Calculated properties

Crystal, Symmetry, Method, Remark, Magnetic moment per atom [Bohr magnetons per atom]
calcium aluminum nitride (Ca3Al6N8), "Pbam, no. 55", DFT-r2SCAN, -, 0.00
Ta2Nb2C3S2, P-3m1, r²SCAN+rVV10, -, 0.00
copper tin sulfide (Cu7SnS8), "F-43m, no. 216", DFT-r2SCAN, -, 0.00
Al2 Au2 Ba2 O5 Sr1, "I212121, no. 24", DFT-r2SCAN, -, 0.00
titanium vanadium carbide (TiVC), "I-42d, no. 122", DFT-r2SCAN, -, 0.00
ordered WTe0.5S1.5, "R3m, no. 160", r²SCAN+rVV10, -, 0.00
In3GaSe4, P3m1, DFT-r2SCAN, -, 0.00
palladium gallium arsenide (PdGaAs), "F-43m, no. 216", DFT-r2SCAN, -, 0.00
gold scandium sulfide (AuScS2), "R-3m, no. 166", DFT-r2SCAN, -, 0.00
Cu32 O1 Te24, "Cm, no. 8", DFT-r2SCAN, -, 0.00
Ag1 As1 Ba4 Ge1 Hg1, "P4/mmm, no. 123", r²SCAN+rVV10, -, 0.00
scandium gallium carbide (Sc3GaC), "Pm-3m, no. 221", DFT-r2SCAN, -, 0.00
nickel chromium oxide (NiCr2O7), "Pnma, no. 62", r²SCAN+U, the magnetic order is undecided, 0.20
lanthanum ruthenium nitride (La2RuN3), "C2/c, no. 15", r²SCAN+rVV10, -, 0.00
Ba1 K1 O12 Sc2 Sr2 W2, "P-4m2, no. 115", r²SCAN+rVV10, -, 0.00
strontium scandium silicide (SrScSi), "P4/nmm, no. 129", DFT-PBEsol, -, 0.00
Cu3O4, P4/mnc, r²SCAN+U, -, 0.00
copper mercury gallium telluride (CuHg3GaTe5), "C2221, no. 20", r²SCAN+rVV10, -, 0.00
yttrium copper oxide (YCuO3), "Pnma, no. 62", r²SCAN+U, -, 0.00
AlWOF5, I4/m, r²SCAN+U, the magnetic order is undecided, 0.25
MgAl2SiAs4, I-42m, DFT-r2SCAN, -, 0.00
Bi1 I1 La4 O4, "Cmmm, no. 65", DFT-r2SCAN, -, 0.00
aluminum chromium niobium oxide (AlCr2Nb3O12), "P2/c, no. 13", DFT-r2SCAN, -, 0.00
strontium beryllium iodide (SrBeI4), "Pnna, no. 52", r²SCAN+rVV10, -, 0.00
tantalum boride (Ta2B), "Fddd, no. 70", DFT-r2SCAN, -, 0.00
Ge3 Te5 Zn2, "R3m, no. 160", r²SCAN+rVV10, -, 0.00
Ag6 Li1 Na1 Ni2 O12 Pd2, "R3, no. 146", r²SCAN+U, -, 0.00
Al7 Li1 Ni6 Si2 Tb2, "Cmmm, no. 65", DFT-r2SCAN, 4f moments left out, 0.00
Mo3 Se2 Te2 Zn1, "P-1, no. 2", r²SCANh, -, 0.00
zinc manganese titanium oxide (ZnMnTi2O6), "R32, no. 155", r²SCAN+U, -, 0.00
Mg1 P8 Si4 Zn3, "P-4, no. 81", r²SCAN+rVV10, -, 0.00
P2 Rb12 Se17 Th6, "P1, no. 1", r²SCAN+rVV10, -, 0.00